Q: What does r2SCAN+rVV10 give for LaO$_{3}$Cl (space group Pcca)?
A: The density ρ is 4.76 g cm⁻³, the energy above the lowest-energy combination of other phases is 227 meV per atom and the cohesive energy per atom is 4.77 eV atom⁻¹.

Q: What does r²SCAN give for Co3Cu2Be2Al2 (space group I4/mmm)?
A: The density ρ is 6.71 g cm⁻³, the cohesive energy per atom is 4.39 eV atom⁻¹ and the Fermi-level density of states is 0.18 per eV per atom.

Task: estimate the r²SCAN result for CeRuC2 (space group Amm2).
Answer: density ρ 7.84 g cm⁻³, cohesive energy per atom 6.64 eV atom⁻¹ and Fermi-level density of states 0.362 per eV per atom

Task: estimate the r2SCAN+rVV10 result for CaLiSb (space group Pnma).
Answer: density ρ 3.85 g cm⁻³, energy above the lowest-energy combination of other phases -99 meV per atom and cohesive energy per atom 3.32 eV atom⁻¹

Q: What does rev-vdW-DF2 give for GeCl$_{3}$ (space group R$\bar{3}$)?
A: The density ρ is 2.44 g cm⁻³ and the energy above the lowest-energy combination of other phases is 31 meV per atom.

Experimentally, RaI2 (BaI2 type, orthorhombic, Pnma) has a density of 5.83 g/cm³ (X-ray diffraction).
Task: estimate the r2SCAN+rVV10 result for RaI2 (space group Fm-3m).
Answer: density ρ 5.35 g cm⁻³, energy above the lowest-energy combination of other phases 33 meV per atom and cohesive energy per atom 3.56 eV atom⁻¹

Q: What does r²SCAN give for SnOsZr (space group P$\bar{6}$2m)?
A: The density ρ is 11.71 g cm⁻³, the energy above the lowest-energy combination of other phases is -16 meV per atom, the cohesive energy per atom is 6.09 eV atom⁻¹ and the Fermi-level density of states is 0.20 per eV per atom.

Q: What does r²SCAN give for Sn$_{2}$ScKO$_{6}$ (space group C2/m)?
A: The density ρ is 4.67 g cm⁻³, the energy above the lowest-energy combination of other phases is 25 meV per atom and the cohesive energy per atom is 5.20 eV atom⁻¹.

Task: estimate the PBE result for CsCl-type CdCa.
Answer: density ρ 4.44 g cm⁻³, energy above the lowest-energy combination of other phases -48 meV per atom, cohesive energy per atom 1.69 eV atom⁻¹ and Fermi-level density of states 0.66 per eV per atom

Q: What does PBEsol give for PbCs$_{2}$ClF$_{3}$ (space group I4mm)?
A: The density ρ is 4.73 g cm⁻³.

Q: What does r²SCAN give for CaAl2Si2-type BaMg2As2 (space group P-3m1)?
A: The density ρ is 4.13 g cm⁻³, the energy above the lowest-energy combination of other phases is -123 meV per atom and the cohesive energy per atom is 3.39 eV atom⁻¹.

In the lab, RbCdBr3 (NH4CdCl3 type, Pnma) shows a density of 4.68 g/cm³.
Task: estimate the r2SCAN+rVV10 result for RbCdBr3 (space group I4/mcm).
Answer: density ρ 4.57 g cm⁻³ and cohesive energy per atom 2.75 eV atom⁻¹

Task: estimate the r²SCAN result for Bi2SnTe2F (space group P-3m1).
Answer: density ρ 7.09 g cm⁻³, energy above the lowest-energy combination of other phases 118 meV per atom and cohesive energy per atom 2.85 eV atom⁻¹

Task: estimate the r²SCAN result for Al$_{2}$Ra$_{3}$Si$_{2}$ (space group Immm).
Answer: density ρ 5.53 g cm⁻³, energy above the lowest-energy combination of other phases -17 meV per atom, cohesive energy per atom 3.30 eV atom⁻¹ and Fermi-level density of states 0.46 per eV per atom

Q: What does r2SCAN+rVV10 give for CdMg$_{2}$As$_{2}$ (space group P$\bar{3}$m1)?
A: The density ρ is 4.74 g cm⁻³, the energy above the lowest-energy combination of other phases is 59 meV per atom and the cohesive energy per atom is 2.73 eV atom⁻¹.

Task: estimate the r2SCAN+rVV10 result for NaAlBr4 (space group Cmcm).
Answer: density ρ 3.17 g cm⁻³, energy above the lowest-energy combination of other phases 33 meV per atom and cohesive energy per atom 3.23 eV atom⁻¹

Task: estimate the r2SCAN+rVV10 result for YCaLiN$_{2}$ (space group P3m1).
Answer: density ρ 3.88 g cm⁻³, energy above the lowest-energy combination of other phases 73 meV per atom and cohesive energy per atom 4.78 eV atom⁻¹

Q: What does r2SCAN+rVV10 give for KZnScS3 (space group Cmcm)?
A: The density ρ is 3.08 g cm⁻³, the energy above the lowest-energy combination of other phases is 23 meV per atom and the cohesive energy per atom is 4.35 eV atom⁻¹.

Q: What does r2SCAN+rVV10 give for Bi3O4Cl (space group P4/mmm)?
A: The density ρ is 8.77 g cm⁻³, the energy above the lowest-energy combination of other phases is -10 meV per atom and the cohesive energy per atom is 3.96 eV atom⁻¹.

When NaClO4 (Cmcm) is measured, the density is 2.5 g/cm³ (orthorhombic, single crystal) and the cohesive energy is 2.818 eV per atom.
Q: What does r²SCAN give for orthorhombic sodium perchlorate?
A: The density ρ is 2.57 g cm⁻³, the energy above the lowest-energy combination of other phases is 66 meV per atom and the cohesive energy per atom is 2.94 eV atom⁻¹.

Task: estimate the r²SCAN result for GaNi$_{4}$Ce (space group Cmmm).
Answer: density ρ 8.81 g cm⁻³, energy above the lowest-energy combination of other phases -21 meV per atom, cohesive energy per atom 4.68 eV atom⁻¹ and Fermi-level density of states 0.90 per eV per atom

Q: What does r²SCAN give for PbMgF6 (space group R-3)?
A: The density ρ is 5.23 g cm⁻³, the energy above the lowest-energy combination of other phases is -34 meV per atom and the cohesive energy per atom is 3.98 eV atom⁻¹.

Q: What does r²SCAN give for SnPdTh (space group P$\bar{6}$2m)?
A: The density ρ is 10.71 g cm⁻³, the energy above the lowest-energy combination of other phases is 126 meV per atom, the cohesive energy per atom is 5.26 eV atom⁻¹ and the Fermi-level density of states is 0.59 per eV per atom.

Task: estimate the r²SCAN result for Cu3Au-type Pt$_{3}$Ti.
Answer: density ρ 17.44 g cm⁻³, energy above the lowest-energy combination of other phases -62 meV per atom, cohesive energy per atom 6.33 eV atom⁻¹ and Fermi-level density of states 0.25 per eV per atom

Q: What does PBEsol give for Hg$_{5}$Ti$_{3}$Zr (space group I4mm)?
A: The density ρ is 12.14 g cm⁻³ and the Fermi-level density of states is 0.92 per eV per atom.

Task: estimate the r²SCAN result for half-Heusler PtTiGe (space group F$\bar{4}$3m).
Answer: density ρ 9.97 g cm⁻³, energy above the lowest-energy combination of other phases -232 meV per atom and cohesive energy per atom 5.72 eV atom⁻¹

Q: What does r²SCAN give for Al$_{2}$In$_{2}$Li$_{5}$ (space group P$\bar{3}$m1)?
A: The density ρ is 3.37 g cm⁻³, the energy above the lowest-energy combination of other phases is -5 meV per atom, the cohesive energy per atom is 2.51 eV atom⁻¹ and the Fermi-level density of states is 0.15 per eV per atom.

Q: What does r2SCAN+D4 give for PtHg$_{3}$Se$_{2}$F$_{6}$ (space group P$\bar{3}$m1)?
A: The density ρ is 7.56 g cm⁻³ and the energy above the lowest-energy combination of other phases is 123 meV per atom.

Q: What does rev-vdW-DF2 give for ThNCl (space group P4/nmm)?
A: The density ρ is 8.10 g cm⁻³ and the energy above the lowest-energy combination of other phases is -295 meV per atom.

Q: What does r²SCAN give for BeSc$_{3}$C$_{4}$ (space group Immm)?
A: The density ρ is 3.62 g cm⁻³, the energy above the lowest-energy combination of other phases is 46 meV per atom, the cohesive energy per atom is 6.29 eV atom⁻¹ and the Fermi-level density of states is 0.29 per eV per atom.

Task: estimate the r2SCAN+rVV10 result for LiSbO$_{2}$ (space group C2/c).
Answer: density ρ 4.43 g cm⁻³, energy above the lowest-energy combination of other phases 57 meV per atom and cohesive energy per atom 4.25 eV atom⁻¹

Q: What does PBEsol give for Sr$_{2}$GaTaO$_{6}$ (strontium gallium tantalate) (space group I4/m)?
A: The density ρ is 7.12 g cm⁻³.